Computed values

Within rev-vdW-DF2, solid Fe2(C4H8Se2)(CO)6 (C4H8Se2 has SMILES CC(C[Se-])C[Se-]) (molecular crystal, space group Pnma, 4 formula units per primitive cell) is found to have a mass density of 2.202 g/cc, a shortest of the three unit-cell edge lengths of 8.758 Å, a median of the three unit-cell edge lengths of 9.891 Å, a length of the longest crystallographic axis of 17.193 Å and a lowest optical phonon frequency at Γ of 10 cm⁻¹.

Within r2SCAN with HSE06 band edges, a cobalt interstitial in Aurivillius-phase Ta₂Bi₂SrO₉ (space group Cmc2₁, #36) (remark: a lower state may be missing; a further charge may be stable) is found to have a highest stable defect charge state of 5 e.

Within LAK on r2SCAN geometries, Ge (Fd-3m) doped with 0.781 at.% substitutional Se (3.4×10²⁰ cm⁻³) (periodic array of neutral dopants, at the undoped r2SCAN lattice, no spin-orbit coupling, conduction band edge taken at L) (remark: not checked against measurements; its carriers are neither clearly free nor bound) is found to have a calculated doping-induced change in the separation of the host-like conduction and valence band edges of 0.013 eV.

Within r2SCAN on r2SCAN+rVV10 geometries, an isolated slab with 6 metal-atom layers built from bulk ferroelectric Pca21 HfO₂ in the (001) orientation (polar axis c, at -3% biaxial strain, bare, faces named by its polarization as cut) (remark: not checked against measurements; the film left that phase as it relaxed, and what it became depends on the search) is found to have a surface excess energy per unit area, averaged over both sides and referenced to the equally strained crystal of 1.401 J/m².